Simulation summary

OH adsorbed on AlN(0001), with OH on three in four of the top Al atoms and H2O on the rest, coverage 1.00 per nm², reacted: OH2 (with H from the surface, unbound) by HSE06-D3//r2SCAN+rVV10 (remark: not checked against measurements; the slab has an unscreened polarization field; the surface is metastable, as it has a lower form) => reactive adsorption energy relative to the gas-phase molecule (negative = exothermic) -0.65 eV
amorphous In$_2$O$_3$, In atom (bonded to 6 O; 3.91 Å from the defect) at interstitial H (charge -1; as H on metal; nearest metals In at 2.0 Å, In at 2.1 Å, In at 2.4 Å, In at 2.8 Å and In at 3.3 Å) by r²SCAN (remark: such values missed their lab check, which had only other elements; a learned potential made the glass; usually not the lowest form at this charge) => ¹¹⁵In quadrupole coupling C_Q (eQV_zz/h) 191 MHz, quadrupolar asymmetry parameter η$_Q$ 0.43
amorphous oxide with a metal composition of In:Ga:Zn = 1:1:2, Ga atom (bonded to 4 O; to 5 O without the defect; 3.23 Å from the defect) at interstitial H (charge +1; as a hydroxyl; nearest metals Ga at 2.5 Å, Zn at 2.6 Å, Ga at 2.7 Å, In at 2.7 Å and In at 2.8 Å) by HSE06 on r2SCAN geometries (remark: such values missed their lab check; a learned potential made the glass; includes a lasting rearrangement of the glass) => ⁷¹Ga QCC (C_Q) -22.0 MHz
a free-standing (101) film of 8 cation layers cut from polar orthorhombic (Pca21) Hf0.5Zr0.5O2, polar axis c, Hf and Zr in alternate planes, at +3% biaxial strain, with 1 × (OH⁻ added on the positive face and H⁺ added on the negative face) per 39 Å² cell by r2SCAN on r2SCAN+rVV10 geometries (remark: not checked against measurements; includes the effect of the field from its faces' net charge; the bare film is only metastable) => reaction energy relative to the bare film per pair of charges added to the surfaces, with uptake of H$_2$O (negative if favorable) -2.513 eV
a-InGaO (In:Ga = 1:5), O atom (bonded to 2 In and 1 Ga at 1.86 to 2.13 Å), pristine, quenched model 8 by r2SCAN with semicore states (remark: such values missed their lab check; a learned potential made the glass) => ¹⁷O quadrupole coupling constant (C_Q) 5.23 MHz
alpha-quartz silicon(IV) oxide, carbon–phosphorus complex (CO–PSi), spin-polarized, total moment 1 μB at charge state +2 and 2 μB at charge state +1, not the lowest-energy structure but a metastable one at charge state +1 by HISS (remark: one charge is never the lowest (negative U); it has rearranged away from the named sites; a lower electronic state was found; the pair isn't bound at some charges; such values missed their lab check) => lattice relaxation energy in charge state +2, starting from the relaxed structure of charge state +1 2.18 eV, lattice relaxation energy in charge state +1, starting from the relaxed structure of charge state +2 3.30 eV
amorphous oxide with a metal composition of In:Ga:Zn = 1:2:1, Zn atom (neighbours O at 1.93, 1.94, 1.95 and 1.97 Å; nearest metal Ga at 3.10 Å), pristine, quenched model 6 by r²SCAN (remark: not checked against measurements; a learned potential made the glass) => initial-state ΔBE(Zn 1s) vs. the Zn mean in the defect-free film -0.45 eV
zinc-blende InP in F-43m, N on P's site next to a vacancy of P, charge +1 by r²SCAN => net Bader charge of one phosphorus atom located 3.5 Å from the centre of the defect -0.82 e, net Bader charge of one indium atom located 4.1 Å from the centre of the defect 0.56 e, net Bader charge of one indium atom located 4.2 Å from the centre of the defect 0.94 e, net Bader charge of one phosphorus atom located 5.3 Å from the centre of the defect -0.80 e, 4-atom average of the P net atomic charge (Bader) at 5.4 Å from the defect center -0.83 e, net Bader charge of one phosphorus atom located 5.5 Å from the centre of the defect -0.81 e